Calculated properties

Mg3ZnSi2O8 in P-3m1; GGA-PBEsol; C33: 344.8 GPa; C44: 70.28 GPa; polycrystalline Poisson's ratio ν (Hill average): 0.323; longitudinal wave speed cL in a polycrystal: 7.281 km/s; S-wave velocity of the polycrystalline material: 3.720 km/s; θD^el: 567.5 K